{"formula": "CdI2-type ZrTe2", "case": "Sn_Zr, 1 out of 9", "xc": "rVV10", "density of electronic states g(E) within roughly 0.4 eV on either side of the Fermi level [states/eV per atom]": 0.380}
{"formula": "Ag1 As2 Ba1 Cu1", "sg": "P4/nmm, #129", "xc": "DFT (PBEsol)", "density of electronic states g(E) within roughly 0.4 eV on either side of the Fermi level [states/eV per atom]": 0.375}